Computed values

Crystal & System & Theory & Remark & Result \\
\hline
180° domain wall on the (10-10) plane in wurtzite InN & IDB* wall with zigzag geometry & r²SCAN+rVV10 & one structure has almost no gap & mean In bond length inside a domain 2.158 Å; l_av(In), domain wall 2.154 Å; mean bond length l_av of In at the top of the barrier to domain-wall motion 2.141 Å \\
anatase TiO2 with 4 In for Ti and 4 Ta for Ti in 8 formula units & lowest arrangement found, stress-free, space group P2/c & r²SCAN+rVV10 & not checked against measurements & mean In–X distance (X = bonded atom) 2.145 Å; ECoN(In) 6; mean Ta–X distance (X = bonded atom) 1.981 Å; ECoN(Ta) 5.8 \\